DFT results

Calculations on monoclinic Ga$_2$Mg in C2/c, #15 with LDA yield a near-Fermi-level density of states (DOS, window half-width ≈ 0.2 eV) of 0.383 states/eV per atom.

Calculations on HfZr2N2 in Immm with MS-B86bl yield a near-Fermi-level density of states (DOS, window half-width ≈ 0.2 eV) of 0.505 states/eV per atom.

Calculations on cubic Ni$_3$Hf in Pm-3m, #221 with revTPSS (remark: doubtful: the average over energy may be far from the value at the Fermi level itself, and can even change the other way) yield a near-Fermi-level density of states (DOS, window half-width ≈ 0.2 eV) of 0.499 states/eV per atom.

Calculations on trigonal Ti$_6$O in P-31m, #162 (+2% biaxial strain in the (11-20) plane) with LDA yield a near-Fermi-level density of states (DOS, window half-width ≈ 0.2 eV) of 0.888 states/eV per atom.

With HSE06, we obtain for CeAu2In in Fm-3m a near-Fermi-level density of states (DOS, window half-width ≈ 0.2 eV) of 0.323 states/eV per atom, a spin polarization around the Fermi energy of -3.69 % and a largest single-site spin moment (m$_{max}$) of 0.957 μ_B.

With SG4, we obtain for trigonal ZrMg$_2$N$_2$ in P-3m1, #164 a near-Fermi-level density of states (DOS, window half-width ≈ 0.2 eV) of 0.249 states/eV per atom.

Calculations on tetragonal Pt$_2$Si in I4/mmm, #139 (-2% uniaxial strain along [001]) with AM05 yield a near-Fermi-level density of states (DOS, window half-width ≈ 0.2 eV) of 0.298 states/eV per atom, a Fermi velocity averaged over the Fermi surface of 8.755 10⁵ m/s, a ΔE vs. the undeformed cell of 3.532 meV per atom and a uniaxial stress (tension positive) of -3.603 GPa.

Calculations on hexagonal SnHgYb in P6$_3$mc, #186 (+2% biaxial strain in the (0001) plane) with WC (remark: doubtful) yield a near-Fermi-level density of states (DOS, window half-width ≈ 0.2 eV) of 1.203 states/eV per atom.